First-principles data

## heavily oxygen-doped AlSb (F-43m, 1.1×10²¹ dopant atoms/cm³ on 6.25% of the antimony sites), neutral dopants in periodic images, cell of undoped host at r2SCAN+rVV10, 3m, no SOC
HSE06 on r²SCAN geometries results
remark: not checked against measurements
dopant scattering strength for electrons 0.02 eV from the band edge at scattering vector 1.02 Å⁻¹, as rms matrix element times cell volume: 100 eV Å³

## an O vacancy near the interface of HfO2 on Ga-terminated GaAs(001), 2.3 Å into the amorphous HfO2 from interface 2, the lower cation-terminated (001) face of GaAs against HfO2, at a site bonded to 3 Hf, Fermi level at the VBM of GaAs, against O2 molecules
HISS results
remark: one site in one model; the defect moves or rebonds away from this site; a charge may be bound only by the small cell; not checked against measurements
formation energy (q = +1): 4.69 eV